{"formula": "Zr at the [1-100](11-22) STGB in hcp Ru (tilt axis [1-100], boundary plane (11-22))", "case": "Γ = 1/0.95 atoms/nm²", "xc": "r²SCAN", "remark": "this method missed its lab check", "segregation energy at the most stable site, relative to a substitutional site in bulk Ru (negative = favorable segregation) [eV]": -0.58}